First-principles data

When the complex formed by the O self-interstitial and a Zr atom occupying an In lattice site in bixbyite indium(III) oxide (net charge +1, at the In lattice position having 6 O atoms 2.13 to 2.23 Å away) is calculated with r2SCAN meta-GGA (remark: such values missed their lab check, which had only other elements), the In 3d E$_{B}$(defective) − E$_{B}$(pristine) in the initial-state picture for an atom 3.0 Å from the defect centre is 0.52 eV, the In 3d E$_{B}$(defective) − E$_{B}$(pristine) in the initial-state picture for an atom 3.2 Å from the defect centre is 0.25 eV, the In 3d E$_{B}$(defective) − E$_{B}$(pristine) in the initial-state picture for an atom 3.4 Å from the defect centre is 0.39 eV and the In 3d E$_{B}$(defective) − E$_{B}$(pristine) in the initial-state picture for an atom 3.6 Å from the defect centre is 0.42 eV.